one additional F atom incorporated in an amorphous W36Si14N50 matrix, in one cell, at the highest saddle of the easiest endless path, with nearby atoms Si 1.92, W 2.13, N 2.16 Å away
functional: r²SCAN
remark: a learned potential made the glass
q_Bader(F): -0.81 e
partial atomic volume Ω_F (rough estimate): 7.4 Å³
ΔM_tot upon adding one F atom: 0.07 Bohr magnetons
largest displacement magnitude among host atoms (on N): 0.56 Å